[r2SCAN+rVV10] bare tetragonal W2N(001), of the β-Mo2N type, surface W atom (bonded to 2 N; 0.4 Å below the surface's top heavy atom; one of 8 alike) (remark: the surface is metastable, as it has a lower form): W–N bond length = 2.17 Å